First-principles data

crystal	symmetry	case	functional	remark	result
ordered Ga0.5Al0.5P	P-4m2	Ga_i⁰, 32-atom cell	DFT-LDA	-	calculated occupied-unoccupied gap 0.000 eV
ordered Mg0.25Zn0.75O	Pmm2	P_O (next to 1 Mg and 3 Zn), 1 in 16	HSE06@PBE	-	calculated occupied-unoccupied gap 1.046 eV; net μ_spin per cell 1 μ_B; maximum local spin moment 0.240 μ_B
In2GaPAs2	P3m1	V_P⁰, 24-atom cell	PBE+D4	-	calculated occupied-unoccupied gap 0.000 eV
ordered WSe1.25Te0.75	P3m1	-	r2SCAN meta-GGA	-	calculated occupied-unoccupied gap 0.148 eV
Cd3HgS2Se2	Pm	Ga_Hg, 1 in 4	DFT (PBEsol)	-	calculated occupied-unoccupied gap 0.000 eV
In3GaSe2S2	R3m	S_Ga⁰, under +2.4% of biaxial strain in the (0001) plane (on the ordered crystal's own axes), 32-atom cell	DFT-LDA	-	calculated occupied-unoccupied gap 0.000 eV
AlNbO4	Cmmm	As substituting for O (next to 1 Al and 2 Nb), 1 in 16	HSE03	-	calculated occupied-unoccupied gap 0.965 eV; net μ_spin per cell 1 μ_B; maximum local spin moment 0.408 μ_B
HfSnS2Se2	P2/m	Sn_i⁰, 24-atom cell	PBE+D3(BJ)	-	calculated occupied-unoccupied gap 0.000 eV
RbCuTe	P4/nmm	Zn_Cu, under +1% of biaxial strain in the (001) plane, 1 in 8	DFT (PBEsol)	-	calculated occupied-unoccupied gap 0.000 eV
SnGe2SeTe2	P3m1	neutral Se vacancy, 24-atom cell	TASK	-	calculated occupied-unoccupied gap 0.000 eV
WMoS2Se2	P-6m2	neutral Mo-on-Se antisite, 24-atom cell	rev-vdW-DF2	-	calculated occupied-unoccupied gap 0.000 eV
HgZnSeTe	R3m	-	DFT (PBEsol)	-	calculated occupied-unoccupied gap 0.000 eV
CdZn5S3Se3	P3m1	Ga_Zn (site 5 of 5), 5% Ga	HSE06 hybrid DFT	-	calculated occupied-unoccupied gap 0.000 eV
GaNbC2	P63mc	V_C⁰ (next to 1 Ga and 3 Nb), 32-atom cell	HSE03	doubtful: the step to a band edge, which was taken from another method's bands, may not hold here	calculated occupied-unoccupied gap 0.000 eV
GeSb2Te4	R3m	neutral Te vacancy (next to 3 Ge), 28-atom cell	LAK	-	calculated occupied-unoccupied gap 0.000 eV
HfMoAs4	Cm	Sb_As (next to 3 As, 2 Hf and 3 Mo), 1 in 24	HSEsol	-	calculated occupied-unoccupied gap 0.118 eV
Ge (germanium)	P43212	In_Ge (site 1 of 2), 1 in 24	optB86b-vdW	-	calculated occupied-unoccupied gap 0.000 eV
Cd3HgSTe3	P3m1	P_Te (next to 4 Cd), 16.7% P	DFT-LDA	-	calculated occupied-unoccupied gap 0.000 eV
orthorhombic MgSiN2	Pna21	neutral N vacancy (site 1 of 2), 32-atom cell	PBE0+D4	-	calculated occupied-unoccupied gap 2.069 eV; net μ_spin per cell 1 μ_B; maximum local spin moment 0.067 μ_B
In2NP	R3m	-	DFT-LDA	-	calculated occupied-unoccupied gap 0.000 eV
ordered MoSe0.5Te1.5	P3m1	Bi_Te (site 2 of 3), 16.7% Bi	r2SCAN meta-GGA	-	calculated occupied-unoccupied gap 0.000 eV
InGaAsSb	P3m1	Sn_In, 25% Sn	DFT (PBEsol)	-	calculated occupied-unoccupied gap 0.000 eV
Hf3ZrO8	Pmm2	N substituting for O (site 2 of 6), 12.5% N	r2SCAN meta-GGA	-	calculated occupied-unoccupied gap 0.000 eV
In2GaSbAs2	P3m1	In_i⁰, 24-atom cell	PBE+D3(BJ)	-	calculated occupied-unoccupied gap 0.000 eV